RPBE against the same structure relaxed again predicts that BaRh2Si2 (space group I4/mmm) (compare: structure) has a RPBE energy relative to the lower-energy structure reported for its trial of 21 meV atom⁻¹.
RPBE against the same structure relaxed again gives YPt (space group No. 63) (compare: structure) a RPBE energy relative to the lower-energy structure reported for its trial of 10 meV atom⁻¹.
RPBE against the same structure relaxed again predicts that Bi2O3 (space group No. 186) (compare: structure) has a RPBE energy relative to the lower-energy structure reported for its trial of 83 meV atom⁻¹.
RPBE against the same structure relaxed again gives willemite-II Si3N4 (space group I-43d) (compare: structure) a RPBE energy relative to the lower-energy structure reported for its trial of 110 meV atom⁻¹.